crystal & space group & case & theory & result \\
\hline
rhombohedral Ga$_{3}$VO$_{7}$ & No. 160 & - & r²SCAN & lowest zone-center optical phonon frequency (negative if imaginary) 36.96 1/cm; mean clamped-ion dielectric constant 3.880; zero-frequency electronic refractive index (directional average) 1.970; refractive index difference n$_{e}$ − n$_{o}$ -0.002 \\
Fe3Ga & Immm & +2% uniaxial strain along [010], other dimensions held & PET-OMat-S (machine-learned potential) & lowest zone-center optical phonon frequency (negative if imaginary) 142.8 1/cm \\